Calculated properties

| Formula | Space group | Method | Longitudinal acoustic velocity (polycrystalline average) [km s⁻¹] | Polycrystalline transverse sound velocity [km s⁻¹] | θD^el [K] |
|---|---|---|---|---|---|
| Cs2HgPbCl6 | Fm-3m | PET-MAD-S 1.6 (machine-learned potential) | 3.027 | 1.463 | 152.5 |
| CuAl2Ga3O8 | R3m | PBEsol | 7.240 | 3.680 | 571.8 |
| Ni6SnSb | P-6m2 | HSE12 | 5.375 | 2.715 | 392.0 |
| Ca6Mg2N | Fm-3m | PET-OMAD-S (machine-learned potential) | 4.791 | 2.688 | 287.9 |
| Pd3Cu2Ag | P-3m1 | PBEsol | 4.537 | 1.933 | 270.4 |
| RhSn2 | Fm-3m | PET-MAD-S 1.6 (machine-learned potential) | 3.987 | 1.910 | 231.2 |
| KBaHgAs | F-43m | PET-OMAD-S (machine-learned potential) | 2.879 | 1.654 | 174.5 |
| Nb6RhGa | Pm-3 | PET-OMat-S (machine-learned potential) | 5.413 | 2.736 | 352.3 |